Computed values

formula	symmetry	case	functional	result
La1 Pd4 Sb2	P4₂/mnm	-	r²SCAN	net magnetic moment 0.00 μB/atom
Ga1 Ge2 Sb1	I-42d	temperature: 300	GGA-PBEsol	share of the heat-carrying phonons' scattering that is by four-phonon collisions at 300 K by the Boltzmann equation in PBEsol 12.5 %; free path beyond which half of the heat is carried at 300 K by the Boltzmann equation in PBEsol 218.2 nm
Hf2Ni3	I4/mmm	-	r²SCAN+rVV10	volume 14.5 Å³/atom
LuPdGa	Pnma	-	r²SCAN+rVV10	volume 18.4 Å³/atom
Ag2 Hg1 S3 Se1 Si1	Cm	-	BSE on r²SCAN	linear dichroism of the S K edge 0.27 Mb; depth of the S K edge's first peak under the conduction band by the Bethe-Salpeter equation -1.7 eV
Al1 Ge1 Se3	P-31m	-	HSE	calculated least direct gap 2.52 eV
Zn3WN4	Pmn21	-	r²SCAN	density 7.41 g/cm³; energy above competing phases -187 meV/atom; cohesive energy 4.35 eV/atom
Ni2Bi3	P63/mmc	-	r²SCAN	net magnetic moment 0.00 μB/atom
Al1 Ge1 Te3	R-3	-	r²SCAN, of the electrons alone, at long wavelengths	birefringence 0.979; refractive index 3.280
Ag2 S1 Se3 Si1 Zn1	Cm	temperature: 900, bands: hse06, doping: 19	Boltzmann transport at a constant relaxation time (r²SCAN's bands fitted to HSE06's, with spin-orbit coupling)	Seebeck coefficient with 10¹⁹ holes per cm³ at 900 K from the bands alone 516 μV/K; conductivity mass with 10¹⁹ holes per cm³ at 900 K 1.20 mₑ; complexity factor with 10¹⁹ holes per cm³ at 900 K 1.9; peak power factor with holes at 900 K for 10 fs 37.1 μW/(cm K²); peak power factor with holes at 900 K for 10 fs along the best axis 78.4 μW/(cm K²); ratio of the best axis's peak power factor with holes at 900 K to the worst axis's at that doping 5.0
CaAs2P	P-1	-	r²SCAN	net magnetic moment 0.00 μB/atom
As4 Cd1 In4 Se1	R3m	-	HSE	calculated band gap 0.37 eV